DFT results

formula, space group, method, result
La12In3Bi, P4/mmm, r²SCAN, bulk modulus 36 GPa
Ba4Re2O9(BO3), Cm, r2SCAN shifted to the HSE06 gap, calculated onset above band gap 0.08 eV; onset of direct absorption at 10 per μm 2.59 eV; direct absorption at 589 nm 1.2 per μm; efficiency of an ideal solar cell 0.5 μm thick by direct absorption 16.0 %
Li2Tl3Br5, Immm, r2SCAN+rVV10, nearest neighbours (Li–Br) 2.55 Å; nearest neighbours (Tl–Br) 3.37 Å
ZrCoIn, P-62m, r²SCAN, states at the Fermi level per eV per atom of its element (Zr 4d) 0.72; states at the Fermi level per eV per atom of its element (Co 3d) 0.72; states at the Fermi level per eV per atom of its element (In 5s) 0.016; states at the Fermi level per eV per atom of its element (In 5p) 0.39
Pd4Ag3Au, I4/mmm, r²SCAN, interband ε2 (3 eV) 11; interband ε2 (5 eV) 4.7
NaPdIO6, P312, r²SCAN, electron density of states mass 4.3 m_e; effective density of conduction states at 300 K 2.3e+20 per cm³; distance to the next conduction band 0.41 eV; hole mass 7.1 m_e; hole density of states mass 11 m_e; effective density of valence states at 300 K 9.2e+20 per cm³
SrGa2Si2, P-3m1, r²SCAN, interband ε2 (0.5 eV) 6.5; interband ε2 (0.75 eV) 2.0; interband ε2 (1 eV) 2.6; interband ε2 (1.25 eV) 11; interband ε2 (1.5 eV) 17; interband ε2 (2 eV) 15
Sr5CaSe6, C2/m, r2SCAN+rVV10, electron density of states mass 0.97 m_e; effective density of conduction states at 300 K 2.4e+19 per cm³; distance to the next conduction band 0.58 eV; hole mass 0.81 m_e; hole density of states mass 1.6 m_e; effective density of valence states at 300 K 5.2e+19 per cm³